First-principles data

Formula  Symmetry  Theory  Remark  Formation energy [eV per atom]
RuMg₃  No. 194  SOGGA  -  0.11
Mg₃BN₃  No. 123  PET-MAD-S 1.6 (machine-learned potential)  -  -1.02
PtPd₂TeS₄Se  No. 1  optB88-vdW  -  -0.38
ZnAgZr₂  No. 123  HSE06  -  -0.10
LuPd2Ge2  I4/mmm  WC  doubtful: it includes the strain energy of another functional's geometry  -0.73
TaYN₂O  No. 26  HSE06  doubtful: it includes the strain energy of another functional's geometry  -2.05
MgAuPtAl  F-43m  r²SCAN  -  -0.72
AgNa₄I₅  No. 71  PET-OMat-S (machine-learned potential)  -  -1.15
Y₃LaSe₄  No. 221  PBEsol  -  -1.87
Hf₂CAl  No. 160  MACE-MPA-0 (machine-learned potential)  -  -0.72
CdMg₆O₇  No. 166  r²SCAN  -  -2.75
TaIrSi  F-43m  RPA@r2SCAN  -  -0.71
BSe  P63/mmc  r2SCAN+rVV10  -  1.05
HfNb2MoC4  P2/m  PET-OMat-S (machine-learned potential)  -  -0.50
AlPtW₆  No. 200  PET-MAD-S 1.6 (machine-learned potential)  -  -0.06
Cu₄AlTa  No. 216  PBEsol  -  0.04
La₃KCs₂Se₆  No. 12  PET-MAD-S 1.6 (machine-learned potential)  -  -2.11
CuCaPN  No. 129  HSE06  -  -0.71
Al₂In₂PSb₃  No. 160  GAM  -  0.22
AgLiTe  No. 216  PET-OMAD-S (machine-learned potential)  -  -0.52
GaV₂Ta  No. 123  HSE06  -  -0.18
Zn₂AgHf  No. 225  r²SCAN  -  -0.07
AgRbBr₂  No. 166  LDA  -  -1.39
Hg₂AgBS₄  No. 31  HSE06  -  -0.29